* monoclinic Cd2SSe in Cm, Cm atomic arrangement with 56% mixed pairs: mBJ theoretical band gap 2.22 eV
* chalcopyrite ZnGeAs2, (001) biaxial strain, ε = +4.5%: HSE03 theoretical band gap 0.34 eV; vs measured: unstrained ZnGeAs2 (I-42d): band gap 1.15 eV
* TiV3O8 in P2/m: vdW-DF-C09 theoretical band gap 0.00 eV
* tetragonal InTaN2F2 in P-4m2: rev-vdW-DF2 theoretical band gap 1.17 eV
* KScTi2O6 in Amm2: r2SCAN meta-GGA theoretical band gap 2.81 eV
* rhombohedral Mn2NH in R-3m: HSEsol theoretical band gap 0.00 eV
* anatase HfO2 in I41/amd: r2SCAN meta-GGA theoretical band gap 4.64 eV; vs measured: HfO2 (monoclinic, P21/c): band gap 5.7 eV
* trigonal GaAlN2 in P3m1, (0001) biaxial strain, ε = -1%: DFT (PBEsol) theoretical band gap 2.73 eV